First-principles data

the reaction Al(CH3CH(CH2)CH3)2(EtCp)* → Al(CH3CH(CH2)CH3)(EtCp)* + CH3CH(CH2)CH3* on Al-terminated Ni2Al3(10-11) | harmonic transition-state theory on r²SCAN+rVV10//rev-vdW-DF2 (remark: the same calculation in rev-vdW-DF2 missed its lab check on barriers; an adsorbate's ring lies on the surface, and has nearly left its metal; the barrier may be too low, as DFT didn't follow the whole path) | log10 of the forward rate coefficient in s⁻¹ at 200 °C 5.9 | log10 of the forward rate coefficient in s⁻¹ at 300 °C 7.0 | log10 of the forward rate coefficient in s⁻¹ at 400 °C 7.8 | log10 of the site-normalized backward rate constant in s⁻¹ at unit coverages, 300 °C 2.9
bare Si(100), with buckled dimers (p(2×2)), one impact of a neutral 5 eV F atom, incident along the normal, aimed at a point 0.1 Å from the highest Si atom, on a line that passes 0.10 Å from Si at the top and 1.82 Å from Si 1.4 Å below the top, slab at 0 K, at the moment of the greatest force on the projectile | r²SCAN molecular dynamics (remark: the total energy wasn't well conserved; one trajectory, not a mean) | kinetic energy (KE) of the impinging particle 1.07 eV
hexagonal titanium [P6_3/mmc, #194], diffusion of interstitial Fe | PBEsol on r²SCAN geometries (remark: not checked against measurements; activation energies built on it missed their lab check) | activation energy for migration in the [001] direction 0.13 eV | upper bound on the 3D migration barrier 0.37 eV
reaction Al(CH3CH(CH2)CH3)(dmap)* → Al(CH3CH(CH2)CH3)* + dmap* on Al/Cu-terminated θ-CuAl2(101), dmap: 1-dimethylamino-2-propoxide | harmonic transition-state theory on rev-vdW-DF2 (remark: this method missed its lab check on barriers) | log10 of the forward rate coefficient in s⁻¹ at 200 °C 0.4 | log10 of the forward rate coefficient in s⁻¹ at 300 °C 2.8 | log10 of the forward rate coefficient in s⁻¹ at 400 °C 4.4 | log10 of the site-normalized backward rate constant in s⁻¹ at unit coverages, 300 °C 5.7